Simulation summary

Formula & Symmetry & Case & Theory & Result \\
\hline
NiCuIn$_4$ & No. 97 & - & MACE-MPA-0 (machine-learned potential) & frequency of the lowest Γ-point optical mode (negative values denote imaginary frequencies) 72.64 cm^-1 \\
InScO$_3$ & No. 155 & - & MACE-MPA-0+D3(BJ) (machine-learned potential) & frequency of the lowest Γ-point optical mode (negative values denote imaginary frequencies) 152.4 cm^-1 \\
Mg6As3Bi & R-3m & - & PET-OMat-S (machine-learned potential) & frequency of the lowest Γ-point optical mode (negative values denote imaginary frequencies) -60.73 cm^-1 \\
Sb$_2$SeTe$_2$ & - & 2D form & PET-OMat-S (machine-learned potential) & frequency of the lowest Γ-point optical mode (negative values denote imaginary frequencies) 47.01 cm^-1 \\
tetragonal Sr₂HfRuO₆ & No. 87 & - & SevenNet-0 (machine-learned potential) & frequency of the lowest Γ-point optical mode (negative values denote imaginary frequencies) -57.68 cm^-1 \\
WMoS4 & - & sheet & PBEsol & frequency of the lowest Γ-point optical mode (negative values denote imaginary frequencies) 144.6 cm^-1 \\
CdHgTe$_2$ & No. 160 & - & PET-OMat-S (machine-learned potential) & frequency of the lowest Γ-point optical mode (negative values denote imaginary frequencies) 24.10 cm^-1 \\
In2GaAlSe6 & P-6m2 & - & PBEsol & frequency of the lowest Γ-point optical mode (negative values denote imaginary frequencies) -125.6 cm^-1 \\
AgInAsCl & No. 156 & +2% biaxial strain in (0001), no Poisson relaxation & PET-MAD-S 1.6 (machine-learned potential) & frequency of the lowest Γ-point optical mode (negative values denote imaginary frequencies) 22.78 cm^-1 \\
HfW$_3$Mo$_2$N$_6$ & No. 12 & - & SevenNet-0 (machine-learned potential) & frequency of the lowest Γ-point optical mode (negative values denote imaginary frequencies) 68.26 cm^-1 \\
Ca$_3$NP & No. 221 & - & PBEsol & frequency of the lowest Γ-point optical mode (negative values denote imaginary frequencies) 104.8 cm^-1 \\
ScYAl$_2$N$_4$ & No. 111 & - & PBEsol & frequency of the lowest Γ-point optical mode (negative values denote imaginary frequencies) 168.8 cm^-1; direction-averaged optical dielectric constant 6.239; directionally averaged long-wavelength refractive index 2.498 \\
GaRu$_2$Al & No. 225 & - & PET-OMat-S (machine-learned potential) & frequency of the lowest Γ-point optical mode (negative values denote imaginary frequencies) 144.1 cm^-1 \\
TiMoN & No. 156 & - & PBEsol & frequency of the lowest Γ-point optical mode (negative values denote imaginary frequencies) 197.7 cm^-1 \\
Tl$_3$ClBr$_2$ & No. 187 & (0001) biaxial strain, ε = +2.4% & PBE & frequency of the lowest Γ-point optical mode (negative values denote imaginary frequencies) 15.11 cm^-1 \\
GeBi$_4$Te$_7$ & No. 164 & - & rVV10 & frequency of the lowest Γ-point optical mode (negative values denote imaginary frequencies) 10.02 cm^-1 \\